Q: What does r2SCAN ΔSCF give for an added O atom (bonded to 1 Al at 1.82 Å and 3 W at 2.02 to 2.36 Å; 1.3 Å outside the electrode's outer plane) at interstitial O (1.3 Å outside the electrode's outer plane) in a stack of W(110)/amorphous Al2O3/W(110) with an excess of 6.2 O atoms nm⁻² (remark: atoms' shifts narrowly missed their lab check; one small model of the interface; the stack has a lower, rebuilt form; the oxide's binding energies are probably too high)?
A: The O 1s BE (vs. EF, calibrated to one measured line) is 531.28 eV.

Q: What does r2SCAN+rVV10 give for adsorption structure of BCl3 on bare, non-hydroxylated β-Si3N4(10-10) (coverage 0.76 per nm², intact) (remark: at best metastable, as a reacted form is lower in r2SCAN+rVV10; a bond of the surface opens)?
A: The shortest Cl_ads–Si_surf bond distance is 2.20 Å, the shortest B_ads–N_surf bond distance is 1.55 Å and the largest change in B-Cl bond length on adsorption is 0.294 Å.

Task: estimate the PBEsol on HSE06 geometries result for a defect pair of substitutional Si on the Hf site and substitutional W on the Hf site in monoclinic hafnium(IV) oxide in P2_1/c, No. 14 (charge -1, spin 1/2, about C1 symmetry, nucleus: O with 1 Si at 1.68 Å and 2 Hf at 2.10 to 2.18 Å, 3.75 Å from the atom with the most spin) (remark: may be spin-contaminated).
Answer: isotropic ¹⁷O hyperfine constant A_iso 39.1 MHz, ¹⁷O anisotropic hfi parameter (A∥ − a)/2 8.18 MHz, eQV_zz/h at the ¹⁷O nucleus -2.66 MHz and spin-up minus spin-down electron count in the atom's Voronoi cell -0.047 electrons

Task: estimate the r2SCAN+rVV10 result for the etch step (*NH)SiF2(CH3) + HCl(g) → *NH2 + SiClF2(CH3)(g) (HCl breaking the last Si-N back bond) on (101) surface of α-cristobalite SiO2 with a single-silanol density of 4.9 nm⁻² (1.63 nm² cell) (remark: the saddle covers only a later part of the step).
Answer: change in surface-normal dipole per cell at the TS vs. the pre-reaction surface (outward positive) -0.92 e Å

Task: estimate the hybrid DFT (HSE06) result for interstitially incorporated C close to where the SiO2 film meets the 4H-SiC(1-100) substrate (1.1 Å into the amorphous SiO2 from interface 1, bonded to 1 C + 1 O at charge +2, bonded to 1 O at charge -2) (remark: one site in one model; one charge is only metastable; includes a wider rearrangement of the stack; its rebonding leaves an atom further out short of a bond; this method missed its lab check; includes rebonding).
Answer: vertical transition level for charge +2 to +1 above the VBM of 4H-SiC 2.98 eV, structural relaxation energy after vertical charging, q = +2 to q = +1 3.17 eV and ΔQ (+2/+1) 4.9 amu^½ Å

Task: estimate the HSE06 ΔSCF on r2SCAN+rVV10 geometries result for a Si atom (in SiH2; bonded to 2 H, and to O and Si of the surface) of reacted SiH2 (turned into H3OSi (with OH from the slab, on Si)) on (OH + H)/Si(100)-(2×1) (one pair per dimer, all OH on one side of the row) (coverage 0.85 per nm²) (remark: its lab check passed, but had no case like this; the surface is metastable, as it has a lower form; other products may be lower).
Answer: binding energy Eb of the silicon 2p3/2 level with respect to the vacuum level of the surface without adsorbates (calibrated to one measured line) 105.08 eV and Si 2p3/2 chemical shift referenced to the substrate's own Si 2p3/2 line 1.40 eV

Task: estimate the transition-state theory on HSE06-D3(BJ)//r2SCAN+rVV10 result for the reaction S-H* + SiH3(NiPr2) → S-SiH3* + HNiPr2 (first ligand exchange) on Ge(100)-(2×1) with SH-Ge-Ge-H dimers, all oriented the same way along the row (1.28 nm² cell) (remark: r2SCAN+rVV10 missed its lab check on barriers).
Answer: log10 k_ads→TS (k in s⁻¹) at 100 °C 7.5, log10 k_ads→TS (k in s⁻¹) at 200 °C 8.4, log10 k_ads→TS (k in s⁻¹) at 300 °C 9.1 and log10 k_ads→TS (k in s⁻¹) at 400 °C 9.5

Q: What does r2SCAN+rVV10//rev-vdW-DF2 give for RuH2(PF3)4 on Al/Ru-terminated RuAl(110) (remark: the same calculation in rev-vdW-DF2 missed its lab check; a pose with a barely broken bond is lower; some starts fell apart, so it may be short-lived; the slab's lower magnetic state isn't used)?
A: The adsorption energy E_ads (negative = bound) is -1.47 eV and the reaction energy to form it from solid ruthenium and gaseous HF, PH3 and H2 is -10.24 eV.

Task: estimate the HSE06 ΔSCF on r2SCAN geometries result for a Ga atom (with a share of the trapped electrons; neighbours O at 1.88, 1.90 and 1.93 Å; nearest metal Ga at 2.59 Å; 1.49 Å from the defect) at an O vacancy with one H 2.8 Å away (charge -1; as H on metal; the missing O was bonded to 2 Ga and 1 Zn; the metals nearest to the vacant site are Ga at 1.5 Å, Ga at 1.5 Å, Zn at 2.6 Å, Ga at 3.5 Å and Zn at 3.5 Å) in amorphous Ga-Zn-O with Ga:Zn = 2:1 (remark: not checked against measurements; a learned potential made the glass; metals trap two of the electrons; without the cell's charged background, about 0.2 eV higher per unit of positive charge).
Answer: Ga 2p chemical shift in binding energy, referenced to the average of all Ga sites in the defect-free film -0.43 eV

Q: What does RPBE on r2SCAN geometries give for Ca on Ti's site in Ti5Si3 in P63/mcm (the lowest of the inequivalent sites, rich limits set by the pure elements or spontaneous vacancies, ignoring other compounds) (remark: not checked against measurements)?
A: The dissolution energy of Ca from bulk Ca (Ti-rich) is 1.98 eV and the dissolution energy of Ca from bulk Ca (Si-rich) is 0.78 eV.

Task: estimate the PBE0-D3(BJ)//ωB97X-D3(BJ) result for gaseous MnCp(CO)2(NH3)⁻ (doublet, in loosely held pieces, anion of: amminedicarbonyl(cyclopentadienyl)manganese) (remark: the quartet is spin-contaminated, so the true gap may differ much).
Answer: ΔEel(doublet → quartet) 0.58 eV

Task: estimate the DFT (r2SCAN) result for a Ga atom (with a share of the trapped electrons; neighbours O at 1.90, 1.90 and 1.91 Å; nearest metal In at 2.76 Å; 1.7 Å from the defect) at an O vacancy holding one H (charge -1; as H on metal; the missing O was bonded to 1 In and 2 Ga; nearest metals Ga at 1.7 Å, Ga at 1.9 Å, In at 1.9 Å, In at 3.2 Å and In at 3.3 Å) in amorphous In-Ga-O with In:Ga = 2:1 (remark: not checked against measurements; a learned potential made the glass; it may ionize in a larger cell; metals trap two of the electrons, and in HSE06 such forms are almost never as stable as charge +1; without the cell's charged background, about 0.2 eV higher per unit of positive charge; with the core hole its sign may differ).
Answer: initial-state Ga 1s core-level binding energy shift relative to the Ga average in the defect-free film 0.04 eV and change in the atom's initial-state Ga 1s binding energy on introducing the defect 0.37 eV

Task: estimate the DFT (r2SCAN) result for an O atom (bonded to 1 Ga and 2 Zn at 1.83 to 1.98 Å) in amorphous Ga-Zn-O with Ga:Zn = 1:1 (defect-free, quenched sample 4) (remark: such values missed their lab check; a learned potential made the glass).
Answer: ¹⁷O C_Q 4.83 MHz and quadrupole asymmetry parameter η 0.05

Task: estimate the hybrid DFT (HSE06) result for interstitial H near the interface of amorphous Al2O3 on amorphous SiO2 (4.7 Å into the amorphous SiO2 from interface 1, bonded to 1 O at charge +1, bonded to 1 Si at charge -1) (remark: one site in one model; a metastable level; the H stays a proton, with its electrons on the stack's own atoms; not converged with the cell's size; this method missed its lab check; includes rebonding).
Answer: unrelaxed trap level (-1 → 0, initial-state geometry) above the valence band top of amorphous Al2O3 1.04 eV, structural relaxation energy after vertical charging, q = -1 to q = 0 2.51 eV and ΔQ (0/-1) 10.3 amu^½ Å

Task: estimate the r2SCAN+rVV10 on r2SCAN geometries result for an extra Co atom in amorphous La2Hf2O7 (mean over cells' lowest sites) (remark: not checked against measurements; a learned potential made the glass).
Answer: trap level Et − Ev (+3/+2) 1.03 eV, trap level Et − Ev (+2/+1) 2.50 eV, trap level Et − Ev (+1/0) 3.11 eV and trap level Et − Ev (0/−1) 3.32 eV

Q: What does harmonic transition-state theory on rev-vdW-DF2 give for SiH3CH3* → CH3* + SiH3* on tetragonal MoSi2(112) (Si-terminated) with 16.9 F/nm² preadsorbed (1.24 nm² cell) (remark: this method missed its lab check on clean surfaces' barriers; the surface itself rearranges; the layer rearranges into a higher form than its reference, and a lower one may exist; the layer has a lower arrangement that the search missed; may include a further rebuilding of the surface)?
A: The log10 of the site-normalized backward rate constant in s⁻¹ at unit coverages, 300 °C is -8.6.

Q: What does hybrid DFT (HSE06) give for a defect pair of substitutional Fe on the Ga site and a Be interstitial in wurtzite gallium mononitride (charge +1, spin 2, about Cs symmetry, nucleus: Ga with 4 N at 1.88 to 2.02 Å and 1 Be at 2.27 Å, 3.6 Å from the atom with the most spin, mean of 2 alike)?
A: The ⁶⁹Ga quadrupolar coupling constant CQ is 36.2 MHz, the η is 0.77, the spin-up minus spin-down electron count in the atom's Voronoi cell is 0.005 electrons, the spin-up minus spin-down s occupation in the atom's PAW sphere is 0.001 electrons, the p-projected spin magnetization within the atom's PAW sphere is 0.002 electrons and the d contribution to the site's PAW-sphere spin magnetisation is 0.001 electrons.

Task: estimate the LAK on r2SCAN geometries result for an O atom (bonded to 2 In and 1 Zn; 2.68 Å from the defect) at an O vacancy holding two H (charge +2; as one H on metal and a hydroxyl; the missing O was bonded to 2 In and 2 Zn; nearest metals Zn at 1.9 Å, In at 2.1 Å, Zn at 2.6 Å, In at 3.0 Å and In at 3.6 Å) in amorphous In-Zn-O with In:Zn = 1:1 (remark: such values missed their lab check; a learned potential made the glass).
Answer: ¹⁷O C_Q 2.22 MHz

Task: estimate the B3LYP-D4/C-PCM result for the second transition state in the aqueous cleavage of the Sn-O bond of Sn(CH3)(OH)2-OSn(OH)2CH3 (a cluster model of a tin-oxo resist) by HF2⁻ (3 further explicit waters, etchant at 1 mol/L, a path on which the metal first binds the new group; at this point: Sn-F forms).
Answer: tin–oxygen separation along the bond to the leaving group 2.259 Å, abs(ν_imag) 72 cm-1 and bond angle between the attacking and departing groups 63 degrees

Task: estimate the r2SCAN+rVV10//rev-vdW-DF2 result for CH3N(CH3)CH2CH2NCH2(ads) → CH3N(CH3)CH2CH2NCH(ads) + H(ads) on Al-terminated Ni2Al3(10-11) (remark: the same calculation in rev-vdW-DF2 missed its lab check).
Answer: activation energy from the adsorbed reactant 0.77 eV and transition-state energy relative to the gas-phase reactant -2.57 eV

Task: estimate the harmonic transition-state theory on optB88-vdW//rev-vdW-DF2 result for the reaction SiH3Cl* → SiH3* + Cl* on Ni/Si-terminated NiSi(111) precovered with 1.3 iPr-amd per nm² (1.54 nm² cell, iPr-amd: N,N'-diisopropylacetamidinate) (remark: the same calculation in rev-vdW-DF2 missed its lab check on clean surfaces' barriers; an adsorbed state may be short-lived; only an estimate, as no saddle converged).
Answer: 200 °C forward rate constant, log10(k/s⁻¹) 7.8, 300 °C forward rate constant, log10(k/s⁻¹) 8.4 and 400 °C forward rate constant, log10(k/s⁻¹) 8.9

Task: estimate the r2SCAN on r2SCAN+rVV10 geometries result for a C atom (bonded to H and 2 C; one of 4 alike) of intact adsorbed benzotriazole on hydroxyl-covered anatase TiO2(001) with a terminal OH density of 4.7 × 10¹⁴ cm⁻² (coverage 0.78 per nm²) (remark: the real surface's full reconstruction is left out).
Answer: Bader effective charge of carbon in the ground state 0.03 e, Bader charge on core-ionised C, counting the hole's positive charge -1.24 e, Bader electron gain ΔN of the adsorbate in response to core ionization (overestimates the transferred charge) 0.09 and difference between the highest and lowest initial-state C 1s shifts of like atoms 0.19 eV

Task: estimate the hybrid DFT (HSE06) result for C on N's site next to Si on B's site in BN in F-43m (charge +1, spin 1/2, about C3v symmetry, nucleus: Si with 3 N at 1.69 Å and 1 C at 1.74 Å, part of the defect, 1.74 Å from the atom with the most spin) (remark: probably depends on the cell's size; the isotropic part lacks core polarization).
Answer: eigenvalue of A(²⁹Si) closest to zero -52.2 MHz, median-magnitude eigenvalue of A(²⁹Si) -52.2 MHz and largest-magnitude principal component of A(²⁹Si) -107 MHz

Task: estimate the HSE06 on r2SCAN geometries result for an O atom (bonded to 1 In, 1 Ga and 1 Zn; 2.84 Å from the defect) at an O vacancy with one H 3.5 Å away (charge -1; as H on metal; the missing O was bonded to 3 In and 1 Zn; the metals nearest to the vacant site are Zn at 1.5 Å, Zn at 1.7 Å, Zn at 1.8 Å, Zn at 2.4 Å and Zn at 3.2 Å) in amorphous InGaZnO4 (remark: such values missed their lab check; a learned potential made the glass; metals trap two of the electrons, and in HSE06 such forms are almost never as stable as charge +1; includes a lasting rearrangement of the glass).
Answer: ¹⁷O C_Q -3.79 MHz